Computed values

compound & system & theory & remark & ΔE$_{seg}$ referenced to the film's central layers (negative if exothermic) [eV per La] \\
\hline
a free-standing (-111) film of 6 cation layers cut from monoclinic (P21/c) Hf0.5Zr0.5O2 & Hf and Zr in alternate planes, with 2 H2O taken up on each face, doped with 2 La for Hf and 1 O vacancy per 44 Å² cell, dopants in the second cation layer at the face with the higher vacuum level before doping & r2SCAN on r2SCAN+rVV10 geometries & the same calculation in r2SCAN+rVV10 missed its lab check & -0.167 \\